Crystal	System	Functional	Remark	Energy change on moving the solute from a substitutional site in bulk CuAl2 to the most stable segregation site [eV]
Si replacing Cu at the (211) twin in θ CuAl2	one segregated atom for every 0.74 nm² of boundary	RPBE	not checked against measurements	-0.13